Computed values

freestanding ZrO$_{2}$ membrane with (011) faces and 6 cation layers, derived from the polar oIII polymorph (Pca2_1), polar c axis, bare surfaces; r2SCAN+rVV10 (remark: not checked against measurements; it may have no barrier to the lower form; only metastable); mean bond length of O bound to 2 cations (at the polarization's negative face) 2.01 Å; mean Bader charge of O bound to 2 cations (at the polarization's negative face) -1.25 e; mean bond length of O bound to 3 cations (at the polarization's negative face) 2.12 Å; mean Bader charge of O bound to 3 cations (at the polarization's negative face) -1.32 e
a free-standing (211) film of 5 cation layers cut from antipolar orthorhombic (Pbca) Hf0.5Zr0.5O2, indexed on a 10.0 × 5.2 × 5.1 Å cell, Hf and Zr in alternate planes, at +3% biaxial strain, bare; r2SCAN+rVV10 (remark: not checked against measurements; it may have no barrier to the lower form; only metastable); mean bond length of O bound to 2 cations (at the face with the higher vacuum level) 2.01 Å; mean Bader charge of O bound to 2 cations (at the face with the higher vacuum level) -1.27 e; mean bond length of O bound to 3 cations (at the face with the higher vacuum level) 2.15 Å; mean Bader charge of O bound to 3 cations (at the face with the higher vacuum level) -1.34 e; mean bond length of O bound to 4 cations (at the face with the higher vacuum level) 2.22 Å; mean Bader charge of O bound to 4 cations (at the face with the higher vacuum level) -1.35 e